* cubic Ni2AlSi (space group Fm-3m, cubic), (110) surface plane: the study of adsorption in HSE06 (starting from r2SCAN's structures) HSE06 adsorption energy of COOH -1.14 eV, HSE06 adsorption energy of HCOO -1.67 eV, ΔE_ad(COOH) − ΔE_ad(HCOO) from hybrid DFT (HSE06) 0.53 eV
* Ni2SnTe2 (space group P63/mmc), (0001) surface: the study of adsorption in HSE06 (starting from r2SCAN's structures) HSE06 adsorption energy of COOH 0.21 eV, HSE06 adsorption energy of HCOO 0.31 eV, ΔE_ad(COOH) − ΔE_ad(HCOO) from hybrid DFT (HSE06) -0.10 eV
* hexagonal Ni8Sn4AsTe7 (space group P63mc, hexagonal), (0001) surface plane: the study of adsorption in HSE06 (starting from r2SCAN's structures) HSE06 adsorption energy of COOH -0.57 eV, HSE06 adsorption energy of HCOO -0.64 eV, ΔE_ad(COOH) − ΔE_ad(HCOO) from hybrid DFT (HSE06) 0.08 eV